[r2SCAN on r2SCAN+rVV10 geometries] bare α-Al2O3(0001), surface Al atom (bonded to 3 O, and to F of the adsorbate; 0.5 Å above the adsorbate-free surface's top heavy atom) beside reacted MoF6 (split into F4Mo (on Al and O) and 2 × F (on Al)), coverage 0.73 per nm² (remark: other products may be lower): ground-state Bader charge of Al = 2.49 e, atoms-in-molecules (AIM) charge on Al with the core vacancy present and its charge counted = 3.00 e